Within DFT-r2SCAN, NiPtRu2 (space group #47) is found to have a density of states within about 0.2 eV of the Fermi level of 1.359 states/eV per atom and a mean Fermi velocity of 3.108 10⁵ m/s. The (110) surface of fluorite-type CoSi2 (space group Fm-3m) (9.4 Å film) was studied in DFT-r2SCAN, where its density of states within about 0.2 eV of the Fermi level equals 0.512 states/eV per atom. Cu6Ni(1 0 0) surface (space group #12) (8.4 Å film) was studied in DFT-r2SCAN, where its density of states within about 0.2 eV of the Fermi level equals 0.418 states/eV per atom. NiAs-type PtSn(10-10) surface (space group #194) (10.7 Å film) was studied in DFT-r2SCAN, where its density of states within about 0.2 eV of the Fermi level equals 0.389 states/eV per atom. Within optB88-vdW, NbS2Te2Zr (space group #10) is found to have a density of states within about 0.2 eV of the Fermi level of 0.571 states/eV per atom. BCr (space group #63) was studied in DFT-PBEsol, where its density of states within about 0.2 eV of the Fermi level equals 0.665 states/eV per atom and its mean Fermi velocity equals 3.416 10⁵ m/s. BaMgSi (space group #129) was studied in r2SCAN+rVV10, where its density of states within about 0.2 eV of the Fermi level equals 0.097 states/eV per atom. Within DFT-PBE, the (010) surface of ZrTi2N3 (space group Immm) (8.8 Å film) is found to have a density of states within about 0.2 eV of the Fermi level of 0.481 states/eV per atom. Within DFT-PBEsol, the (100) surface of MgPb (space group Pmma) (13.3 Å film) (remark: doubtful) is found to have a density of states within about 0.2 eV of the Fermi level of 0.413 states/eV per atom. The (111) surface of NiSi2 (space group Fm-3m) (6.2 Å film) was studied in DFT-PBE, where its density of states within about 0.2 eV of the Fermi level equals 0.443 states/eV per atom. C49 Si2Ti (space group #63) was studied in DFT (LDA), where its density of states within about 0.2 eV of the Fermi level equals 0.261 states/eV per atom. Ca2Cu(0 1 0) surface (space group #62) (8.3 Å film) was studied in DFT-PBEsol, where its density of states within about 0.2 eV of the Fermi level equals 0.802 states/eV per atom. Within DFT-PBEsol, the (100) surface of SrCu2Sb2 (space group P4/nmm) (9.0 Å film) is found to have a density of states within about 0.2 eV of the Fermi level of 0.413 states/eV per atom. Heusler Co2FeGe was studied in DFT-PBE (remark: doubtful), where its density of states within about 0.2 eV of the Fermi level equals 0.806 states/eV per atom and its spin polarisation near the Fermi level equals -53.66 %. The (100) surface of ZrVSi (space group P4/nmm) (11.1 Å film) was studied in AM05, where its density of states within about 0.2 eV of the Fermi level equals 0.751 states/eV per atom. The (100) surface of ZrTiGeSi3 (space group C2) (4.3 Å film) was studied in DFT-PBE, where its density of states within about 0.2 eV of the Fermi level equals 0.488 states/eV per atom.